Simulation summary

Crystal	Space group	Functional	Magnetic anisotropy constant [MJ/m³]	Magnetic anisotropy energy [meV per magnetic atom]
TaMn₂Pt	P4/mmm	r2SCAN + SOC	-1.20	-0.22
Mn₃Fe₅	Pmm2	r2SCAN + SOC	0.13	0.0097
Mn2Co4GaAl	P4/mmm	r2SCAN + SOC	0.020	0.0019
TiCoPt₆	P4/mmm	r2SCAN + SOC	-0.31	-0.23